Calculated properties

Calculations on the (110) surface plane of Hf2MnRh (space group Fm-3m) (film 6.7 angstroms in thickness) with EV93 yield a work function of 3.7 eV.

With DFT (PBEsol), we obtain for Ag3AuSn2S4Te2 (space group P1) a hole mass (harmonic mean over directions) of 0.650 m_e.

With HSE06 hybrid DFT, we obtain for Au4In4Te3Se5 (space group P1) a calculated band gap of 2.1 eV.

Calculations on a neutral vacancy on the barium sublattice in Ba2LuIrO6 (space group Fm-3m) (30-atom supercell, referenced to the pure elements) with MACE-MPA-0 (machine-learned potential) yield a formation energy of 6.3 eV.

With PET-OMat-S (machine-learned potential), we obtain for Rb5Cl4I (space group C2/m) a lowest optical phonon at the zone centre (negative if imaginary) of 36.05 cm⁻¹.

Calculations on Mg3Pd4Al2 (space group P-3m1) with DFT (PBEsol) yield a formation energy of -0.7 eV per atom.

With r2SCAN meta-GGA, we obtain for MnCo2Ga3 (space group P4/mmm) a bulk modulus of 149 GPa.

Calculations on a gold atom occupying a platinum lattice site in TiCoPtCu (space group Pmmm) (1 out of 8) with optB88-vdW yield a density of states within about 0.4 eV of the Fermi level of 0.607 states/eV per atom.